Calculations on TiSrLi2O4 (I-42m, no. 121) with PBEsol+D3(BJ) (remark: without LO-TO splitting) yield a maximum zone-center phonon frequency (no LO-TO splitting) of 720 1/cm. Calculations on CuHfSc2 (P4/mmm, no. 123) (uniaxial [001] strain of +0.5%) with MACE-MPA-0 (machine-learned potential) yield a V/N of 20.0 Å3/atom. With rSCAN, we obtain for AlIn2P2As (P3m1, no. 156) an electron effective mass m* of 0.10 m_0. Calculations on HfCs2Br5I (I4mm, no. 107) (uniaxial [110] strain of -1%) with r2SCAN meta-GGA yield a V/N of 38.4 Å3/atom. Calculations on ThSiSe (I4/mmm, no. 139) (+3% shear deformation between [110] and [001]) with PET-MAD-S 1.6 (machine-learned potential) yield a min. optical phonon freq. at Γ (imag. as negative) of -89.89 1/cm. With r2SCAN meta-GGA, we obtain for SrSbO2Cl (Cmcm) an average high-frequency dielectric constant of 3.820 and a n_∞ (orientational average) of 1.954. With GFN1-xTB (tight binding), we obtain for CdAg2I4 (P-42m, no. 111) a Debye temperature derived from elastic moduli of 106.6 K. With DFT (PBEsol), we obtain for VNbSe5 (C2, no. 5) an average distance from Nb to its 6 nearest neighbors of 2.557 angstrom and an average distance from V to its 6 nearest neighbors of 2.442 angstrom.